DFT results

With r2SCAN+U, we obtain for ZnMo2F8 in P-1 (temperature: 300) a 4-phonon to total scattering rate ratio τ_4ph⁻¹/τ_tot⁻¹ for heat-carrying modes (phonon BTE, r2SCAN+U, 300 K) of 17.4 % and a MFP above which phonons contribute half of κ_L at 300 K from the Boltzmann transport equation with r²SCAN+U of 17.9 nm.

Calculations on the (0001) surface of Ba2SrC6F5 in P-6m2 with r2SCAN yield a surface formation energy of 0.48 J/m².

With r2SCAN+U with independent particles and HSE06's gap, we obtain for Mo₂O₅ in C2/c (gap: HSE06, wavelength: 193, thickness: 500) a spread in the absorption edge across light polarizations of 0.31 eV, an α(193 nm) of 87.70 per μm, a maximum theoretical power conversion efficiency (PCE) of a solar absorber layer 500 nm thick of 28.2 % and an IPA optical dielectric constant of 9.02.

With r2SCAN, we obtain for Hf₄BeB₇ in P-6m2 a bulk modulus B of 239 GPa.

Calculations on TbFe₆Sn₄ in R-3m with r2SCAN yield an enthalpy of formation of -0.03 eV/atom.

Calculations on Dy9S8F11 in C2/m with r2SCAN+rVV10 with independent particles and HSE06's gap, at 589 nm (remark: 4f levels left out) yield a birefringence at 589 nm (if below the direct band gap) of 0.233 and a refractive index at 589 nm (for photon energies below the direct gap) of 2.36.

With r2SCAN+rVV10, we obtain for BaHgTe₂ in I-42d a net magnetization of 0.00 Bohr magnetons per atom.

With r2SCAN, we obtain for BeSiSb₂ in Pna2₁ a bulk modulus B of 62 GPa.

With Meep, on r2SCAN+rVV10 with the gap of HSE06, we obtain for Li₂InGaTe₄ in I-4 a WGP extinction ratio at 248 nm of 51.4 dB and a TM transmittance of the wire-grid polarizer at 248 nm of 42 %.

Calculations on Pr₂CuSn₄ in Pnma with r2SCAN yield an enthalpy of formation of -0.63 eV/atom.

Calculations on Cs₄AgNi₂AuO₈ in Cm with r2SCAN+U yield a calculated band gap of 1.51 eV.

With r2SCAN+rVV10, we obtain for Li₄Ir₃F in P6₃/mmc a current spin polarization P (majority minus minority) of 0.00 %, a root-mean-square Fermi speed ⟨v_F²⟩^(1/2) of 6.64 10⁵ m/s, a minimum directional plasma frequency of 0.13 eV, a ρλ product of 9.5 10⁻¹⁶ Ω m², a resistivity times electron mean free path along the axis where the product is smallest of 6.3 10⁻¹⁶ Ω m² and a maximum plasma frequency over all directions of 8.02 eV.

With r2SCAN with the gap of HSE06, with independent particles, we obtain for GeSiB₆ in Imma a largest principal refractive index at 1550 nm of 3.40.

Calculations on SeO2 in P212121 with r2SCAN+rVV10 yield a shear modulus G of 18 GPa and a Young's modulus of 43 GPa.

With Boltzmann equation in r2SCAN, we obtain for La₂Si₇C₅N₄F₂ in Cmc2₁ (temperature: 300) an isotropic average of the lattice thermal conductivity tensor at 300 K (Boltzmann transport, r2SCAN meta-GGA) of 10.21 W/mK, a mean phonon Γ/ω (r2SCAN, 300 K) of 0.8 % and a relative coherence contribution to the lattice thermal conductivity at 300 K (BTE, r2SCAN) of 5.83 %.

Calculations on MnSnN₂ in Pna2₁ with r2SCAN yield a maximum on-site magnetic moment of 3.88 μB, a J_s of 0.00 T and an energy advantage of parallel spin alignment over the best alternative arrangement of -153 meV per magnetic atom.

With anisotropic Eliashberg theory in r2SCAN, we obtain for Rb₂Na₂Se in R-3m a r2SCAN superconducting critical temperature from the anisotropic Eliashberg equations of 0.0 K.

Calculations on ThNi2Si2 in P4/nmm with r2SCAN yield a bulk modulus B of 162 GPa.

Calculations on calcite-type AlBO₃ in R-3c (temperature: 300, grain: 20) with HSE06 yield a largest eigenvalue of the κ_l tensor at 300 K (HSE06 + BTE) of 42.93 W/mK, a mean lattice contribution to the thermal conductivity at 300 K with all elements monoisotopic (Boltzmann equation, HSE06) of 42.72 W/mK, a fractional four-phonon scattering rate Γ_4/Γ_tot of heat-carrying phonons at 300 K from the HSE06 Boltzmann transport equation (BTE) of 3.4 %, a mean free path above which phonons carry half of the heat at 300 K (Boltzmann transport, HSE06) of 35.3 nm, a 300 K lattice thermal conductivity (LTC) along a from the Peierls–Boltzmann equation using HSE06 of 42.93 W/mK and a HSE06 phonon thermal conductivity in the b direction at 300 K from Boltzmann transport theory of 42.93 W/mK.

With DD-r2SCANH with spin-orbit coupling, we obtain for ZnGeTeO₆ in P321 a calculated band gap of 4.82 eV.

With r2SCAN, harmonic, we obtain for Cs2Sn2Te3 in I213 a r2SCAN frequency of the lowest optical mode at Γ (negative values denote imaginary frequencies) of 22 cm^-1, a frequency of the top phonon branch at Γ at the r2SCAN level, ignoring LO-TO splitting of 152 cm^-1, a lowest phonon frequency at cell-doubling wave vectors from r2SCAN (negative values denote imaginary modes) of -4 cm^-1 and an ω_max (r2SCAN) of 156 cm^-1.

With r2SCAN+U, we obtain for Ca3WO6 in R3 a bulk modulus B of 119 GPa.

Calculations on Ba3MgCd5As6 in Pnma with HSE06+D3 yield a volume of 25.6 Å³ per atom.

Calculations on Au4Cd3Zn in P4/mmm with r2SCAN yield a volume of 18.1 Å³ per atom.